Simulation summary

compound  space group  theory  result
CsLi<sub>7</sub>P<sub>4</sub>O<sub>14</sub>  P-1, #2  DFT-r2SCAN  Bader volume averaged over Cs sites 35.5 Å3; Bader volume averaged over Li sites 3.1 Å3; Bader volume averaged over P sites 2.9 Å3; Bader volume averaged over O sites 17.2 Å3
Zn<sub>2</sub>Rh<sub>3</sub>W  P4/mmm, #123  DFT-r2SCAN  Bader volume averaged over W sites 13.7 Å3; Bader volume averaged over Rh sites 15.8 Å3; Bader volume averaged over Zn sites 10.6 Å3
GaPd<sub>4</sub>La<sub>2</sub>Si<sub>3</sub>  P-4m2, #115  DFT-r2SCAN  Bader volume averaged over La sites 20.9 Å3; Bader volume averaged over Pd sites 20.4 Å3; Bader volume averaged over Ga sites 15.0 Å3; Bader volume averaged over Si sites 16.0 Å3
PoCl  C2/m  r2SCAN+rVV10  Bader volume averaged over Po sites 31.2 Å3; Bader volume averaged over Cl sites 29.9 Å3